When Zn₄Pb₃Se₇ (Cm, monoclinic) is calculated with PET-OMAD-S (machine-learned potential) (remark: without LO-TO splitting), the top zone-centre optical mode is 228 cm-1.
We ran DFT-LDA on ZrW₃S₈ (P6̄m2, hexagonal) (remark: without LO-TO splitting) and found that its top zone-centre optical mode is 424 cm-1.
We ran SevenNet-0 (machine-learned potential) on Zr₃HfSiO₁₀ (R3m, rhombohedral) (remark: without LO-TO splitting) and found that its top zone-centre optical mode is 734 cm-1.
We ran PET-OMat-S (machine-learned potential) on Al₄MoLa (Pmma, orthorhombic) (remark: without LO-TO splitting) and found that its top zone-centre optical mode is 398 cm-1.
When Ti₃B₂O (C2/m, monoclinic) is calculated with DFT (PBEsol) (remark: without LO-TO splitting), the top zone-centre optical mode is 686 cm-1.
When NaTaO3 (Cmcm) is calculated with DFT (PBEsol) (remark: without LO-TO splitting), the top zone-centre optical mode is 941 cm-1.
When Co₆Zr₂B (Fm3̄m, cubic) is calculated with SevenNet-0 (machine-learned potential) (remark: without LO-TO splitting), the top zone-centre optical mode is 540 cm-1.
When VNb₂TaN₄ (Pmm2, orthorhombic) (under 3 GPa pressure) is calculated with r2SCAN meta-GGA (remark: without LO-TO splitting), the top zone-centre optical mode is 670 cm-1.
When CTe₂ (Pbcn, orthorhombic) is calculated with PET-MAD-S 1.6+D3(BJ) (machine-learned potential) (remark: without LO-TO splitting), the top zone-centre optical mode is 1097 cm-1.
We ran EAM (force field) on Mo5W4Al (P4/mmm) (remark: without LO-TO splitting) and found that its top zone-centre optical mode is 273 cm-1.
When TaBiCa₂O₆ (C2/m, monoclinic) is calculated with MACE-MPA-0 (machine-learned potential) (remark: without LO-TO splitting), the top zone-centre optical mode is 718 cm-1.
We ran SevenNet-0 (machine-learned potential) on Cu₄MgP₂ (R3̄m, rhombohedral) (remark: without LO-TO splitting) and found that its top zone-centre optical mode is 274 cm-1.
When C₆H₂F₄O₂ (P2₁/c, monoclinic) (ε_biax = +1% in the (010) plane) is calculated with rVV10 (remark: without LO-TO splitting), the top zone-centre optical mode is 3285 cm-1.
We ran SevenNet-0 (machine-learned potential) on ReKF₆ (Fm3̄m, cubic) (remark: without LO-TO splitting) and found that its top zone-centre optical mode is 624 cm-1.
When Au₅MnSb (P4/mmm, tetragonal) is calculated with DFT-LDA (remark: without LO-TO splitting), the top zone-centre optical mode is 173 cm-1.
We ran MACE-MPA-0 (machine-learned potential) on NiCoZr (Cmcm, orthorhombic) (remark: without LO-TO splitting) and found that its top zone-centre optical mode is 238 cm-1.
When TiHfMg₄O₈ (P1̄, triclinic) is calculated with MACE-MPA-0 (machine-learned potential) (remark: without LO-TO splitting), the top zone-centre optical mode is 703 cm-1.
When CoTaSi (R3̄m, rhombohedral) is calculated with DFT (PBEsol) (remark: without LO-TO splitting), the top zone-centre optical mode is 348 cm-1.
When CoZrNbSi₂ (C2/m, monoclinic) is calculated with PET-OMat-S (machine-learned potential) (remark: without LO-TO splitting), the top zone-centre optical mode is 424 cm-1.
When Ga₂B₄N₃P₃ (P3m1, trigonal) is calculated with DFT (PBEsol) (remark: without LO-TO splitting), the top zone-centre optical mode is 1194 cm-1.
We ran DFT (PBEsol) on Al₁₀Ni₂NbTaTi₂ (I4/mmm, tetragonal) (remark: without LO-TO splitting) and found that its top zone-centre optical mode is 400 cm-1.
When NiPtZr₂ (Amm2, orthorhombic) is calculated with PET-OMat-S (machine-learned potential) (remark: without LO-TO splitting), the top zone-centre optical mode is 186 cm-1.
We ran DFT (PBEsol) on TaNbCo2Al4 (P-4m2) (remark: without LO-TO splitting) and found that its top zone-centre optical mode is 385 cm-1.
When HfTaW2Ge2 (P4mm) is calculated with HSE06 hybrid DFT (remark: without LO-TO splitting), the top zone-centre optical mode is 264 cm-1.